uranium dibismuthide [P4/nmm] by r2SCAN meta-GGA => formation energy from the elements -0.29 eV per atom; vs observed: formation enthalpy = -102 kJ/mol, or -0.354 eV/atom (298 K)
Sr3PbTe4 [Pm-3m] by r2SCAN+rVV10 => formation energy from the elements -1.65 eV per atom
RbCuSb2Se3S [Cmcm] by r2SCAN+rVV10 => formation energy from the elements -0.52 eV per atom
Ca9Ag5Si4 [P4/mmm] by r2SCAN meta-GGA => formation energy from the elements -0.30 eV per atom
CsTlCa2F6 [Fm-3m] by HSE06 hybrid DFT => formation energy from the elements -3.35 eV per atom
FeGeMn2 [F-43m] by r2SCAN meta-GGA => formation energy from the elements -0.05 eV per atom
monoclinic yttrium nickelate by HSE06 hybrid DFT => formation energy from the elements -2.41 eV per atom
La2Ru2Rh3B4 [Fmmm] by r2SCAN meta-GGA => formation energy from the elements -0.70 eV per atom
MnF3 [P6322] by r2SCAN meta-GGA => formation energy from the elements -2.81 eV per atom; vs observed: MnF3 (C2/c): formation enthalpy = -2.83 eV/atom (298.15 K)
Ga3Li8 [R-3m] by r2SCAN meta-GGA => formation energy from the elements -0.25 eV per atom
F8Fe5H2O2 [Cm] by r2SCAN+U => formation energy from the elements -2.13 eV per atom
Be4Fe8Th [I4/mmm] by r2SCAN meta-GGA => formation energy from the elements -0.04 eV per atom